Calculated properties

## polar Pca2₁ phase of Hf0.5Zr0.5O2 with 3.12 cat.% Y and H on 1.56% of anion sites, zero stress, one Zr16Hf15YO63H special quasirandom structure (SQS)
DFT-PBEsol results
remark: not checked against measurements
bulk modulus K (VRH): 212 GPa
G_H: 105 GPa

## ZrO2:Si (polar orthorhombic, Pca2_1) with Si on 3.12% of cation sites and 3.12% of O sites vacant, the vacancies uncompensated, zero stress, one Zr31SiO62 special quasirandom structure (SQS)
DFT (r2SCAN) results
remark: not checked against measurements
bulk modulus K (VRH): 194 GPa
G_H: 95 GPa

## Dy-doped polar orthorhombic Hf0.5Zr0.5O2 (Pca2₁) with Dy on 12.5% of cation sites and charge-compensating vacancies on 3.12% of O sites, zero stress, one Hf14Zr14Dy4O62 special quasirandom structure (SQS)
r2SCAN+rVV10 results
remark: not checked against measurements
bulk modulus K (VRH): 210 GPa
G_H: 91 GPa

## P21/c HfO2 with 18.8% of the cations replaced by Sc, charge-balanced by O vacancies at 4.69% site concentration, zero stress, one Hf26Sc6O61 special quasirandom structure (SQS)
r2SCAN+rVV10 results
remark: not checked against measurements
bulk modulus K (VRH): 199 GPa
G_H: 94 GPa

## Lu-doped polar orthorhombic Hf0.5Zr0.5O2 (Pca2₁) with Lu on 12.5% of cation sites and charge-compensating vacancies on 3.12% of O sites, zero stress, one Hf14Zr14Lu4O62 special quasirandom structure (SQS)
hybrid DFT (HSE06) results
remark: not checked against measurements
bulk modulus K (VRH): 203 GPa
G_H: 91 GPa

## polar Pca2₁ phase of ZrO2 with 6.25 cat.% Al and F on 3.12% of anion sites, zero stress, one Zr30Al2O62F2 special quasirandom structure (SQS)
hybrid DFT (HSE06) results
remark: not checked against measurements
bulk modulus K (VRH): 189 GPa
G_H: 93 GPa

## Hf0.5Zr0.5O2:Ge (polar orthorhombic, Pca2_1) with Ge on 6.25% of cation sites and 1.56% of O sites vacant, the vacancies uncompensated, zero stress, one Hf15Zr15Ge2O63 special quasirandom structure (SQS)
DFT (LDA) results
remark: not checked against measurements
bulk modulus K (VRH): 210 GPa
G_H: 101 GPa

## tetragonal (P42/nmc) ZrO2 with Dy on 12.5% of the cation sites and compensating vacancies on 3.12% of the O sites, stress-free, one quasi-random Zr28Dy4O62 cell
r2SCAN+rVV10 results
remark: not checked against measurements
bulk modulus K (VRH): 189 GPa
G_H: 64 GPa

## yttrium-doped tetragonal Hf0.5Zr0.5O2 (P42/nmc), 6.25% of cation sites, with O vacancies on 1.56% (compensating) plus 3.12% (uncompensated) of O sites, zero stress, one Hf15Zr15Y2O61 special quasirandom structure (SQS)
r2SCAN+rVV10 results
remark: not checked against measurements
bulk modulus K (VRH): 188 GPa
G_H: 64 GPa

## polar orthorhombic Hf0.5Zr0.5O2 (space group Pca2_1) with 6.25% of the cations replaced by Ca and 12.5% by Nb, zero stress, one Hf13Zr13Nb4Ca2O64 special quasirandom structure (SQS)
DFT (LDA) results
remark: not checked against measurements
bulk modulus K (VRH): 216 GPa
G_H: 106 GPa

## polar orthorhombic (Pca21) Hf0.5Zr0.5O2 with Sr on 6.25% of the cation sites and compensating vacancies on 3.12% of the O sites, stress-free, one quasi-random Hf15Zr15Sr2O62 cell
DFT (LDA) results
remark: not checked against measurements
bulk modulus K (VRH): 209 GPa
G_H: 99 GPa

## Pca2₁ Hf0.25Zr0.75O2 with 3.12% Ce on the cation sites, zero stress, one Zr24Hf7CeO64 special quasirandom structure (SQS)
DFT (r2SCAN) results
remark: not checked against measurements
bulk modulus K (VRH): 207 GPa
G_H: 107 GPa

## Pca2₁ HfO2 with 9.38% Ti on the cation sites, zero stress, one Hf29Ti3O64 special quasirandom structure (SQS)
DFT (LDA) results
remark: not checked against measurements
bulk modulus K (VRH): 220 GPa
G_H: 116 GPa

## Cr-doped polar orthorhombic ZrO2 (Pca2₁) with Cr on 12.5% of cation sites and charge-compensating vacancies on 3.12% of O sites, zero stress, one Zr28Cr4O62 special quasirandom structure (SQS)
DFT (LDA) results
remark: not checked against measurements
bulk modulus K (VRH): 217 GPa
G_H: 89 GPa

## Pca2_1 Hf0.5Zr0.5O2:(Y,Ti) with 6.25% Y and 3.12% Ti on the cation sublattice and 1.56% charge-compensating V_O on the O sublattice, zero stress, one Zr15Hf14Y2TiO63 special quasirandom structure (SQS)
DFT (LDA) results
remark: not checked against measurements
bulk modulus K (VRH): 227 GPa
G_H: 104 GPa

## polar o-ZrO2 with 6.25% of the cations replaced by Y, placed by filling adjacent cation planes normal to its b axis in turn, and 1.56% of the O sites vacant for compensation, no applied stress or strain, modeled with a Zr30Y2O63 cell
r2SCAN+rVV10 results
remark: not checked against measurements
bulk modulus K (VRH): 203 GPa
G_H: 100 GPa